Calculated properties

RPBE on rescaled r²SCAN geometries gives a freestanding 1.17-nm-thick (110)-oriented thin film of elemental tantalum in Im$\bar{3}$m, no. 229 (5 atomic layers, with 6.5 O atoms/nm² adsorbed in an ordered layer on the top face, 300 K, current along [001]) (remark: not checked against measurements) a width-normalised Sharvin conductance G$_{Sh}$/W of 20.4 G₀/nm, a ballistic conductance normalised to cross-sectional area of 1.34 ×10¹⁵ S/m², a ballistic conductance per area normalized to the bulk value of 0.767, a conductivity relative to bulk at the same constant relaxation time of 0.582 and a G$_{bal}$/G$_{bal}$,clean along the same crystal direction of 0.875.
DFT-PBEsol gives an interstitial nitrogen atom (N$_\text{i}$) in Al3 Ni1 in Pnma, no. 62 (remark: not checked against measurements) a relative formation energy of N (most stable site = 0) under extreme Al-rich conditions, at which a native defect forms at no energy cost of 0.73 eV, a relative formation energy of N (most stable site = 0) under extreme Ni-rich conditions, at which a native defect forms at no energy cost of 0.00 eV and a ΔE$_{f}$ relative to the most stable N site (midpoint chemical potentials) of 0.00 eV.
r²SCAN+rVV10//rev-vdW-DF2 predicts that the reaction Ru(CH2CHCH2)2(cod)* → Ru(cyclo[CCH2CH2CHCHCH2CH2CH])(CH2CHCH2)2* + H* on Ru(0001) (cod: 1,5-cyclooctadiene) (remark: the same calculation in rev-vdW-DF2 missed its lab check; it probably has a faster way to split) has a forward barrier E$_{a}$,fwd, referenced to the adsorbed reactant of 0.66 eV and a transition-state energy relative to the gas-phase reactant of -1.22 eV.
r²SCAN+rVV10 gives tetragonal (P42/nmc) HfO2 with uncompensated vacancies on 6.25% of the O sites (stress-free, Hf32O60 cell) (remark: this method missed its lab check; the tetragonal cell is distorted, and is tetragonal only on average) a total energy relative to the ferroelectric orthorhombic phase (Pca21) of 60.2 meV per formula unit.
DFT-r2SCAN gives an O atom (bonded to 2 Ga and 1 Zn; 2.69 Å from the defect) at interstitial H (charge +1; as a hydroxyl; nearest metals Ga at 2.4 Å, Ga at 2.5 Å, Ga at 2.5 Å, Ga at 2.6 Å and Zn at 2.8 Å) in amorphous InGaZnO4 of low density (5.24 g/cm³) (remark: not checked against measurements; a learned potential made the glass; without the cell's charged background, about 0.2 eV higher per unit of positive charge; with the core hole its sign may differ) an initial-state contribution to the O 1s binding energy shift from the average over O atoms in the defect-free film of 0.31 eV and an initial-state O 1s core-level binding energy shift relative to the same atom in the defect-free structure of 0.29 eV.
PBE0-D3(BJ) on r²SCAN+rVV10 geometries gives one Ar atom in amorphous SiOₓ with x = 1.75 (modelled as Si40O70) (remark: not checked against measurements; the glass is a bond-switching model) an activation energy for permeation, from the gas phase to the top of the easiest path through the glass (median of 5 cells) of 1.28 eV and a diffusion energy barrier ΔE$_{diff}$ (top of the easiest pathway through the glass, with the lowest-energy site as zero), median value for 5 cells of 1.54 eV.
rev-vdW-DF2 predicts that the coincidence interface of Al-terminated θ-CuAl2(001) with two sheets of graphene (matched at 3:20 surface cells, rotated by 15°, graphene strained by 3.5% and -0.4%) (remark: the same calculation in r2SCAN missed its lab check; an idealized interface; the partner is strained, as a thick film wouldn't be; a lower structure may exist) has a W$_{adh}$ of 0.34 J/m2.
scalar-relativistic r²SCAN gives the N + Nb system (two neutral atoms in free space) (lowest electronic state found, the interaction energy over the bare nuclei's repulsion) (remark: not checked against measurements) a V(r)/[Z₁Z₂e²/(4πε₀r)] at a separation of 0.45 Å of 0.0886, a V(r)/[Z₁Z₂e²/(4πε₀r)] at a separation of 0.5 Å of 0.0732, a V(r)/[Z₁Z₂e²/(4πε₀r)] at a separation of 0.6 Å of 0.0505, a V(r)/[Z₁Z₂e²/(4πε₀r)] at a separation of 0.7 Å of 0.0339, a V(r)/[Z₁Z₂e²/(4πε₀r)] at a separation of 0.8 Å of 0.0218 and a V(r)/[Z₁Z₂e²/(4πε₀r)] at a separation of 0.9 Å of 0.0135.
rev-vdW-DF2 predicts that Ga_Sn in free-standing puckered monolayer SnS (remark: such values missed their lab check) has a (+/−) charge transition level above the VBM of 0.74 eV, a (+/−) charge transition level below the CBM of 0.77 eV and a vacuum-aligned ε(+1/-1) of -4.05 eV.
r²SCAN+rVV10//rev-vdW-DF2 gives the decomposition of adsorbed SiHOCH(CH$_{2}$N(CH$_{3}$)$_{2}$)(CH$_{3}$) to adsorbed 1-dimethylamino-2-propoxide and adsorbed SiH on Cu(111) (dmap: 1-dimethylamino-2-propoxide) (remark: not checked against measurements) a surface reaction energy ΔE, each adsorbate in its own cell of 0.46 eV.
r²SCAN with semicore states gives an O atom (bonded to 3 In at 2.09 to 2.22 Å) in amorphous phase of In-Ga-Zn-O with 2:1:1 cation stoichiometry (defect-free, quenched sample 5) (remark: such values missed their lab check; a learned potential made the glass) a ¹⁷O quadrupolar coupling constant C_Q of 3.80 MHz.
DFT-r2SCAN gives a defect pair of a carbon substitutional on oxygen and a fluorine substitutional on oxygen (C$_\text{O}$–F$_\text{O}$) in cubic diindium trioxide (charge -1) (remark: such values missed their lab check) an O 1s binding energy shift from the defect-free crystal in the initial-state approximation, for one atom 2.9 Å from the defect centre (lower value of 2 site types at this distance) of -0.77 eV, an initial-state O 1s core-level shift (CLS, binding-energy scale) from pristine bulk for one atom in the shell 2.9 Å from the defect center, higher in value of the shell's 2 site classes of -0.18 eV, an initial-state O 1s core-level binding energy shift relative to the pristine crystal for an atom 3.1 Å from the defect center of -0.89 eV, an O 1s binding energy shift from the defect-free crystal in the initial-state approximation, for one atom 3.2 Å from the defect centre (lower value of 2 site types at this distance) of -0.18 eV, an initial-state O 1s core-level shift (CLS, binding-energy scale) from pristine bulk for one atom in the shell 3.2 Å from the defect center, higher in value of the shell's 2 site classes of -0.08 eV and an initial-state O 1s core-level binding energy shift relative to the pristine crystal for an atom 3.3 Å from the defect center of -0.79 eV.